| Compound | Method | Remark | Result |
|---|---|---|---|
| Fm-3m BaO(100) on I41/a BaMoO4(112), fit 2 | r2SCAN+rVV10 with HSE06 band edges | - | valence offset (film less substrate) 3.07 eV; conduction offset (film less substrate) 0.770 eV |
| Ibam V6Si5(110) on Pnma Ca2Ge(100), fit 2 | r2SCAN+rVV10 with HSE06 band edges | this method failed a lab check: a barrier's change between two metals on one substrate | electron barrier 0.387 eV; hole barrier 0.307 eV |
| P-3m1 SnSe2(0001) on P-3m1 CaZn2P2(0001) | r2SCAN+rVV10 | - | work of separation 0.666 J/m²; shortest distance across 2.57 Å; interface dipole 0.725 eV |
| CsH(110) (Fm3̄m) with a V₆C₅(0001) (P3₁12) overlayer, coincidence cell 2 | r2SCAN+rVV10 | - | shortest distance across 1.94 Å; interface dipole 4.45 eV |
| Mo3Si on BeTe(001) | r²SCAN | - | interface energy 1.69 J/m² |
| HfO₂(111) (Fm3̄m)/BeSe(111)A (F4̄3m) junction, coincidence cell 2 | r2SCAN+rVV10 with HSE06 band edges | - | valence offset (film less substrate) -2.57 eV; conduction offset (film less substrate) -0.477 eV |
| WC(101̄1) (P6̄m2) with a PdHg(110) (P4/mmm) overlayer | r2SCAN+rVV10 | - | work of separation 2.97 J/m²; shortest distance across 2.21 Å; contact potential 0.223 eV |
| ZrGeO₄(001) (I4₁/a) with a ScNi₂(100) (Fd3̄m) overlayer | r2SCAN+rVV10 | this method failed a lab check: work of separation | work of separation 3.06 J/m² |
| I4/mcm CuAl2(110) on Pm-3m TbMg(110), fit 2 | r2SCAN+rVV10 | - | work of separation 2.37 J/m²; shortest distance across 2.68 Å; contact potential 0.767 eV |
| Au(100) (Fm3̄m)/Sr₂Ta₂O₇(010) (Cmcm), coincidence cell 2 | r2SCAN+rVV10 with HSE06 band edges | this method failed a lab check: a barrier's change between two metals on one substrate | electron barrier 1.23 eV; hole barrier 3.12 eV |
| Li₂PdO₂(011) (Immm)/WSe₂(0001) (P6₃/mmc) junction | r2SCAN+rVV10 with HSE06 band edges | - | valence offset (film less substrate) -0.297 eV; conduction offset (film less substrate) 1.53 eV |
| GaSe(0001) (P6̄m2) with a Cu(111) (Fm3̄m) overlayer, coincidence cell 2 | r2SCAN+rVV10 | - | shortest distance across 2.50 Å; interface dipole 0.950 eV |